DFT results

ordered BaTe₀.₂S₀.₈ (R3̄m)
functional: HSE06
computed min. direct gap: 2.37 eV

CrDyGeO₅ (C2/c)
functional: r2SCAN
remark: 4f levels left out
computed min. direct gap: 2.51 eV

Fe₂ZnS₄ (I4̄)
functional: r2SCAN
computed min. direct gap: 1.15 eV

MgCu₂GeSe₄ (I4̄)
functional: HSE06
computed min. direct gap: 1.30 eV

Ti₂Rb₄NH₂OF₁₅ (P1)
functional: HSE06
computed min. direct gap: 4.65 eV

In₃LuO₆ (C2), spin polarization neglected
functional: r2SCAN
computed min. direct gap: 1.97 eV

SrRbCsSi₄ (R3)
functional: HSE06
computed min. direct gap: 2.17 eV
computed band gap including spin-orbit coupling: 2.12 eV

Mg₄CaTe₅ (P6₃/mmc)
functional: HSE06
computed min. direct gap: 2.78 eV
computed band gap including spin-orbit coupling: 1.74 eV

SrFe4O7 (P-31c)
functional: r2SCAN+U
computed min. direct gap: 2.43 eV

Ti₂ON₂ (P1)
functional: HSE06
computed min. direct gap: 2.14 eV
calculated density: 4.48 g/cm^3
E_hull (compound itself excluded from the hull): 70 meV atom⁻¹

Fe₃O₂F₅ (P2₁/c)
functional: HSE06
computed min. direct gap: 4.01 eV
calculated density: 4.18 g/cm^3
E_hull (compound itself excluded from the hull): 36 meV atom⁻¹

ZnSrTe₂ (Pmn2₁)
functional: r2SCAN
computed min. direct gap: 1.28 eV

ordered In₀.₅Ga₁.₅Se₃ (P1)
functional: r2SCAN+rVV10
computed min. direct gap: 1.43 eV

GaGeF7 (C2221)
functional: r2SCAN+rVV10
computed min. direct gap: 5.48 eV

MoK₃N₃ (Cmcm)
functional: HSE06
computed min. direct gap: 2.20 eV

Co₂TeBr₂ (I4̄m2)
functional: HSE06
computed min. direct gap: 2.65 eV

MnSnO4 (P21/c)
functional: r2SCAN+U
computed min. direct gap: 1.42 eV

HfIn₂O₅ (P1̄)
functional: r2SCAN
computed min. direct gap: 2.63 eV

ZrAl₂O₅ (P1̄)
functional: HSE06
computed min. direct gap: 5.90 eV
computed band gap including spin-orbit coupling: 5.74 eV

Fe2GeO5 (Pbam)
functional: HSE06
computed min. direct gap: 3.74 eV
calculated density: 4.41 g/cm^3
E_hull (compound itself excluded from the hull): 36 meV atom⁻¹

IrNiLa₂O₆ (P2₁/c)
functional: r2SCAN+U
computed min. direct gap: 0.19 eV

Te₂S₅ (C2)
functional: r2SCAN+rVV10
computed min. direct gap: 0.55 eV

La4Y2O9 (C2/m)
functional: HSE06
computed min. direct gap: 5.19 eV
computed band gap including spin-orbit coupling: 4.95 eV

BaSbF₅ (Pbcm)
functional: HSE06
computed min. direct gap: 6.25 eV

TaRuHfO₇ (Pna2₁)
functional: r2SCAN+rVV10
computed min. direct gap: 0.79 eV

LuB3O6 (Pca21)
functional: HSE06
computed min. direct gap: 7.42 eV

FeCuSe₂ (P1)
functional: HSE06
computed min. direct gap: 1.13 eV

NaCaVO4 (Cmcm)
functional: HSE06
computed min. direct gap: 5.34 eV

RuErSr₂O₆ (P2₁/c)
functional: HSE06
remark: 4f levels left out
computed min. direct gap: 2.52 eV

OsBiO₄ (P2₁/c)
functional: HSE06
computed min. direct gap: 2.00 eV
calculated density: 9.80 g/cm^3
E_hull (compound itself excluded from the hull): 14 meV atom⁻¹

Y2ScZrO5N (P1)
functional: HSE06
computed min. direct gap: 4.87 eV

Ti₃AlYCa₃O₁₂ (P1)
functional: B3LYP
computed min. direct gap: 4.51 eV
computed band gap including spin-orbit coupling: 4.50 eV
calculated density: 4.27 g/cm^3
E_hull (compound itself excluded from the hull): 38 meV atom⁻¹